First-principles data

* Mo₂WNbS₈ [No. 187], P = 1 GPa: DFT-LDA density of states within about 0.4 eV of the Fermi level 0.185 states/eV per atom
* zincblende ZnS [No. 216], under uniaxial strain of +1% in the [110] direction: GGA-PBE energy relative to the unstrained cell 0.499 meV/atom, uniaxial stress, positive in tension 0.893 GPa
* Nb2CuAl [Pmmm], -1% biaxial strain in the (001) plane: r²SCAN volume 15.6 Å³ per atom
* MgHgSeTe [No. 160]: GGA-PBEsol (remark: doubtful: the gap is so narrow that the bands may be inverted) mean electron mass 0.04 electron masses